Simulation summary

We ran DFT-r2SCAN on Ba₅Au₂Zn₅ intermetallic (C2/m, no. 12) and found that its mean Bader charge (Ba) is 1.14 e, its mean Bader charge (Au) is -1.23 e and its mean Bader charge (Zn) is -0.65 e.
We ran DFT-r2SCAN on Mg₂Au₄GaSn intermetallic (R-3m, no. 166) and found that its mean Bader charge (Mg) is 1.65 e, its mean Bader charge (Au) is -1.07 e, its mean Bader charge (Ga) is 0.56 e and its mean Bader charge (Sn) is 0.41 e.
We ran DFT-r2SCAN on V₄CrFe intermetallic (C2/m, no. 12) and found that its mean Bader charge (V) is 0.37 e, its mean Bader charge (Cr) is -0.44 e and its mean Bader charge (Fe) is -1.04 e.
When Co₂Ca₃Te₂O₁₂ (P1, no. 1) is calculated with r²SCAN+U, the mean Bader charge (Ca) is 1.61 e, the mean Bader charge (Co) is 1.80 e, the mean Bader charge (Te) is 3.43 e and the mean Bader charge (O) is -1.28 e.